First-principles data

Crystal, Space group, lab value, Method, Enthalpy of formation [eV/atom]
Cs2TiI5, "I4mm, tetragonal", -, r2SCAN+U+rVV10, -1.34
NaAlVCl6, "P-31c, trigonal", -, r2SCAN+U, -1.79
PtS2, "P63mc, hexagonal", PtS2 (P-3m1): formation enthalpy = -110.1 kJ/mol (298 K), r2SCAN+rVV10, -0.44
Na2Sc2TiSe6, "C2/m, monoclinic", -, DFT-r2SCAN, -1.67
Sr3Ir4In4, "I-43m, cubic", -, DFT-r2SCAN, -0.45
NdCuAl3, "I4mm, tetragonal", -, DFT-r2SCAN, -0.52
V4C2P, "Cmcm, orthorhombic", -, DFT-r2SCAN, -0.72
Na2CrF8, "C2/m, monoclinic", -, DFT-r2SCAN, -2.43
SrLaRhO4, "I4mm, tetragonal", -, DFT-r2SCAN, -2.54
Nb2MnFe, "Fm-3m, cubic", -, DFT-r2SCAN, 0.06
BaSr2Au4, "I-42d, tetragonal", -, DFT-r2SCAN, -0.76
LaBiO2S, "P21/m, monoclinic", -, DFT-r2SCAN, -2.23
C18H18O4S2, "C2, monoclinic", -, r2SCAN+rVV10, -0.20
Mg2InPaO6, R3, -, DFT-r2SCAN, -2.95
Sr6AgAu2N, "P21/c, monoclinic", -, DFT-r2SCAN, -0.54
GaAlBi, "P21/m, monoclinic", -, DFT-r2SCAN, 0.14
SrOs4Sb12, "Im-3, cubic", -, DFT-r2SCAN, -0.20
Ag2BeSiSe4, I-4, -, DFT-r2SCAN, -0.48
Zn(HSeO3)2·2H2O, "P21/c, monoclinic", "Zn(HSeO3)2(H2O)2 (phase not stated): formation enthalpy = -1775.3 kJ/mol (single crystal, 298.15 K, solution calorimetry)", r2SCAN+rVV10, -1.07
TiPt2Ga2, "Pmmn, orthorhombic", -, DFT-r2SCAN, -0.79
PtBr2Cl6, "C2/c, monoclinic", -, r2SCAN+rVV10, -0.36
Sc2Ru5GaSi2, "P4/mbm, tetragonal", -, DFT-r2SCAN, -0.71
Ti2Pt9Al, "P4/mmm, tetragonal", -, DFT-r2SCAN, -0.88
rhombohedral Dy2Zn17, -, -, DFT-r2SCAN, -0.29
BaCaLaBiO6, "P-1, triclinic", -, DFT-r2SCAN, -2.56
Hf6FeSe2, P-62m, -, DFT-r2SCAN, -0.57
TbAgTe2, "P-421m, tetragonal", -, r2SCAN+rVV10, -1.08
Ga2CrNpO8, Cmmm, -, DFT-r2SCAN, -2.34
CH5Br3SZn, "P1, triclinic", -, r2SCAN+rVV10, -0.45
Cu2ZrSi, "Cmcm, orthorhombic", -, DFT-r2SCAN, -0.45
LaSb2P, "Pm, monoclinic", -, r2SCAN+rVV10, -0.85
Sc2Pt3Al5, "Cmc21, orthorhombic", -, DFT-r2SCAN, -1.06